Simulation summary

crystal, system, functional, remark, excess activation energy of vacancy-mediated hopping over Ni's own (hop barrier difference less vacancy binding) [eV]
Ag-for-Ni substitution in amorphous Ni50Ta50, "sample mean, one value per site", RPBE on r²SCAN geometries, the same calculation in r2SCAN missed its lab check; a learned potential made the glass; only 2 sites gave a value; sites were chosen for an easy hop of the host's atom, -0.32